DFT results

Q: What does r2SCAN with semicore states give for an O atom (bonded to 4 In at 2.14 to 2.40 Å) in InGaZnO$_4$ in the amorphous phase (no defects, quench #8) (remark: such values missed their lab check; a learned potential made the glass)?
A: The quadrupole coupling C_Q of ¹⁷O is -1.82 MHz.